DFT-PBEsol gives a large monolayer-high island on the (100) surface of Pt (Fm$\bar{3}$m, no. 225) (unreconstructed, Wulff construction at 0 K using steps along [010] and [011]) (remark: the same calculation in r2SCAN+rVV10 missed its lab check; not converged with the slab's thickness or the k-mesh; sensitive to numerical error, as the lowest step costs so little) an island aspect ratio (maximum width/minimum width) of 1.41, a fraction of the island perimeter made up of steps along [010] of 0.0 % and a fraction of the island perimeter made up of steps along [011] of 100 %.